{"compound": "clean TiN(100) surface", "system": "C atom (bonded to 2 H, N and C) of intact adsorbed BuNH2, coverage 0.86 per nm²", "method": "RPBE ΔSCF on r2SCAN+rVV10 geometries", "remark": "its lab check passed, but had no case like this; the hole is probably overscreened in this small cell", "C 1s binding energy (referenced to the Fermi level, calibrated to one measured line) [eV]": 287.29}
{"compound": "the gas-phase reaction Mo(N(CH3)2)4 + SiH3NHSiH3 → Mo(N(SiH3)2)(N(CH3)2)3 + HN(CH3)2", "system": "second reactant: a molecular model of an imide bridge; surface modeled: silicon nitride", "method": "ωB97X-D3(BJ)", "entropy of activation at 298 K and 1 bar (singlet pathway, from separated reactants) [J/(mol K)]": -211.0, "vibrational zero-point component of Δ‡H on the singlet PES referenced to the separated reactants [kJ mol⁻¹]": 0.8}
{"compound": "bixbyite In2O3", "space_group": "Ia-3", "system": "interstitial Co", "method": "DD-RSH-CAM", "remark": "a lower state may be missing; this method missed its lab check on levels", "emission FWHM at 300 K for electron capture in charge state +3 [eV]": 0.71}
{"compound": "a-InGaZnO4 obtained at a quenching rate of 270 K ps⁻¹", "system": "O atom (bonded to 1 In and 2 Ga; 3.73 Å from the defect) at an O vacancy (charge +2; the missing O was bonded to 1 In and 2 Zn; nearest metals Zn at 1.9 Å, Zn at 2.3 Å, In at 2.4 Å, Zn at 3.3 Å and In at 3.3 Å)", "method": "r2SCAN", "remark": "not checked against measurements; a learned potential made the glass; without the cell's charged background, about 0.2 eV higher per unit of positive charge; with the core hole its sign may differ", "initial-state contribution to the O 1s binding energy shift from the average over O atoms in the defect-free film [eV]": -0.16, "initial-state O 1s core-level binding energy shift relative to the same atom in the defect-free structure [eV]": 0.00}
{"compound": "Si–Cl bond cleavage by F⁻ in Si(SiH3)3–Cl (a cluster model of halogen-etched silicon) in aqueous solution", "system": "3 further explicit waters, etchant at 1 mol/L, associative path", "method": "ωB97M-V/C-PCM//B3LYP-D4", "remark": "this method missed its lab check; no saddle was found, so a constrained structure stands in for it", "Gibbs energy of the Si–Cl cleavage transition state (TS2) at 25 °C measured from the reactants at infinite separation [kJ mol⁻¹]": -3.9}
{"compound": "amorphous mixed oxide of indium, gallium and zinc in the atomic proportions 1:1:4", "system": "Zn atom (bonded to 4 O; to 5 O without the defect; 3.81 Å from the defect) at interstitial H (charge -1; as a hydroxyl; nearest metals Zn at 2.5 Å, Zn at 2.6 Å, In at 2.7 Å, In at 2.8 Å and Zn at 2.9 Å)", "method": "HSE06 on r2SCAN geometries", "remark": "such values missed their lab check; a learned potential made the glass; it may ionize in a larger cell; metals trap two of the electrons, and in HSE06 such forms are almost never as stable as charge +1; the sign means little, as η is near 1", "⁶⁷Zn quadrupolar coupling constant C_Q [MHz]": -15.3}
{"compound": "IrIn2", "space_group": "Fddd", "system": "r2SCAN structure, axes a < b < c", "method": "r2SCAN + SOC", "Sharvin conductance per unit area through the (001) plane [×10¹⁵ S/m²]": 0.413, "Sharvin conductance per unit area through the (100) plane [×10¹⁵ S/m²]": 0.540, "Sharvin conductance per unit area through the (010) plane [×10¹⁵ S/m²]": 0.455, "Sharvin conductance per unit area through the (110) plane [×10¹⁵ S/m²]": 0.508, "Sharvin conductance per unit area through the (101) plane [×10¹⁵ S/m²]": 0.532, "Sharvin conductance per unit area through the (011) plane [×10¹⁵ S/m²]": 0.454}
{"compound": "bare, unpassivated (101) surface of the anatase polymorph of TiO2", "system": "surface Ti atom (bonded to 4 O, and to 2 F of the adsorbate; 0.6 Å below the adsorbate-free surface's top heavy atom) beside reacted F2 (split into 2 × F (on Ti)), coverage 0.86 per nm²", "method": "PBEsol ΔSCF on r2SCAN+rVV10 geometries", "remark": "its lab check passed, but had no case like this; its calibration, in a metal, may not carry over; other products may be lower; less sure, as electrons probably drifted into a level that the hole pulls down; less sure for a transition metal in a compound", "Ti 2p3/2 BE (vs. E_vac of the adsorbate-free surface, one-point calibration to experiment) [eV]": 463.56}
{"compound": "C–Cl pair (neutral atoms, isolated)", "system": "lowest electronic state found, relative to the separate atoms", "method": "scalar-relativistic Hartree-Fock", "remark": "not checked against measurements", "two-body interaction energy at 1.4 Å separation [eV]": -0.922}
{"compound": "a-Al2O3 functionalized with OH at 7.2 groups/nm²", "system": "C atom (bonded to 3 H and C) of intact adsorbed RuCpEt(CO)2, coverage 0.90 per nm²", "method": "r2SCAN ΔSCF on r2SCAN+rVV10 geometries", "remark": "not checked against measurements; one small patch, and a learned potential made the glass; the surface is metastable, as it has a lower form", "core-level C 1s binding-energy shift (relative to C bonded to 3 H and C in gaseous RuCpEt(CO)2) [eV]": -0.28, "initial-state part of the C 1s shift (relative to C bonded to 3 H and C in gaseous RuCpEt(CO)2) [eV]": 0.47, "final-state (screening) part of the C 1s shift (relative to C bonded to 3 H and C in gaseous RuCpEt(CO)2) [eV]": -0.75}
{"compound": "a shorted capacitor of tetragonal (P4mm) PbTiO3 (001) between Pt(001) electrodes", "system": "17 cation planes thick, ending in PbO, fcc Pt strained to fit the film, abrupt single-domain model", "method": "LDA on r2SCAN+rVV10 geometries", "remark": "the same calculation in r2SCAN+rVV10 missed its lab check; includes any change in the interface's bonding", "n-type SBH difference between polarization states (away from minus toward the electrode) [eV]": 0.39}
{"compound": "Ru on S's site in free-standing monolayer 2H-MoS2", "method": "r2SCAN+rVV10", "remark": "such values missed their lab check", "transition level ε(+/0) measured from the VBM [eV]": 0.23, "transition level ε(+/0) measured down from the CBM [eV]": 1.54, "Fermi-level position of the +1/0 charge-state transition, with the vacuum level as zero [eV]": -5.93, "transition level ε(0/-) measured from the VBM [eV]": 1.86, "transition level ε(0/-) measured down from the CBM [eV]": -0.09, "Fermi-level position of the 0/-1 charge-state transition, with the vacuum level as zero [eV]": -4.30}
{"compound": "Pca2₁ Hf0.5Zr0.5O2 with 6.25% Al on cation sites, compensated by vacancies on 1.56% of O sites", "system": "(001) film at 0% biaxial strain, one quasi-random Hf15Zr15Al2O63 cell, single domain, axis 1 the long one and 3 along the polarization as counted from fluorite", "method": "LDA", "remark": "not checked against measurements", "C44 [GPa]": 73, "C55 [GPa]": 69, "C66 [GPa]": 111}
{"compound": "gas-phase dissociative ionization e⁻ + Hthd → (CH3)2CC(OH)CHC(O)C(CH3)3 + CH3⁺ + 2 e⁻", "system": "parent molecule: 2,2,6,6-tetramethyl-3,5-heptanedione (enol)", "method": "B2GP-PLYP-D3(BJ)//ωB97X-D3(BJ)", "remark": "this method's mean absolute error is over its lab check's limit", "thermochemical threshold at 0 K [eV]": 12.88}
{"compound": "lithium iridium boride LiIrB", "space_group": "Fddd, no. 70", "system": "r2SCAN structure, axes a < b < c", "method": "PBEsol + Boltzmann transport with a constant mean free path", "remark": "the same calculation in r2SCAN missed its lab check", "1/(e·abs(mean R_H)) at 295 K [×10²² cm⁻³]": 1.52, "μ_H/λ at 295 K (mean free path λ in nm) [cm²/(V s)]": 0.739}
{"compound": "SnF3 + I⁻ channel of DEA to gaseous SnF3I", "method": "B2GP-PLYP-D3(BJ)//ωB97X-D3(BJ)", "remark": "not checked against measurements", "thermochemical threshold at 0 K [eV]": -0.40}